According to DFT (PBEsol), the (101) surface of V2MnRu3 [P4/mmm] (11.3 Å film) (remark: not the ground state) has a magnetization M of 0.7 Bohr magnetons per atom.